Calculated properties

Within DD-PBE0 on HSE06 geometries, Ca on Ga's site next to Fe on Ga's site in wurtzite GaN (space group P63mc) (charge +1, spin 5/2, about Cs symmetry, nucleus: Ga with 4 N at 1.92 to 1.97 Å, 5.29 Å from the atom with the most spin) (remark: the ground state is unsure; the isotropic part lacks core polarization) is found to have a ⁶⁹Ga isotropic hyperfine coupling of -18.1 MHz and an axial hyperfine coupling constant b of ⁶⁹Ga (with A∥ = a + 2b) of 0.46 MHz.

Within r²SCAN on HSE06 geometries, Ag at the Ga position (Ag(Ga)) in β-Ga2O3 (charge 0, spin 1, on the Ga site with 6 O at a mean 2.00 Å, about Cs symmetry, nucleus: Ga with 6 O at 1.93 to 2.06 Å, 3.08 Å from the atom with the most spin, mean of 2 alike) (remark: the isotropic part lacks core polarization; in a test radical the isotropic part was over 25% off the all-electron value) is found to have a ⁶⁹Ga isotropic hyperfine coupling of -20.9 MHz and an axial hyperfine coupling constant b of ⁶⁹Ga (with A∥ = a + 2b) of 0.31 MHz.